Computed values

[rev-vdW-DF2] Al(C2H5)Cp adsorbed on Al-terminated D023-ZrAl3(110) (remark: some starts fell apart, so it may be short-lived): shortest bond from adsorbate Al to surface Al = 2.80 Å, shortest Al-Zr distance (adsorbate Al, surface Zr) = 2.87 Å, shortest C-Al distance (adsorbate C, surface Al) = 2.29 Å, longest intra-adsorbate Al-C bond length = 2.26 Å, max. C-C bond length (adsorbate) = 1.54 Å
[rev-vdW-DF2] AlCpI2 adsorbed on Al-terminated NiAl(100) (remark: an adsorbate's ring lies on the surface, and has nearly left its metal): shortest bond from adsorbate Al to surface Al = 2.64 Å, shortest C-Al distance (adsorbate C, surface Al) = 2.03 Å, shortest I-Al distance (adsorbate I, surface Al) = 2.73 Å, max. C-C bond length (adsorbate) = 1.57 Å, d(Al–C) in the adsorbate = 2.00 Å, longest intra-adsorbate Al-I bond length = 2.80 Å
[rev-vdW-DF2] AlH(iPr-amd) adsorbed on Al-terminated Ni2Al3(10-11), iPr-amd: N,N'-diisopropylacetamidinate: shortest bond from adsorbate Al to surface Al = 2.54 Å, shortest C-Al distance (adsorbate C, surface Al) = 2.08 Å, shortest N-Al distance (adsorbate N, surface Al) = 2.01 Å, d(Al–C) in the adsorbate = 2.50 Å, max. C-C bond length (adsorbate) = 1.53 Å, d(Al–N) in the adsorbate = 1.97 Å